- Si(111) with every top Si atom bearing a single H, etch step H2O2(g) → OH (on its neighbour Si) + OH (on the site's own Si), with the surface's Si-Si (the named bond) parted, which frees SiF3(OH) (the first reaction of H2O2 near the Si-Si back bond of (*Si)SiF3; once the site has reacted with 2 HF), 1.15 nm² surface cell: r2SCAN+rVV10 zero-point correction to the activation barrier (from the adsorbed state) -0.06 eV, zero-point correction to the transition-state energy (relative to the separated reactants) -0.01 eV, zero-point correction to the adsorption energy before reaction 0.05 eV, zero-point correction to the reaction energy (from the separated reactants to the product) 0.06 eV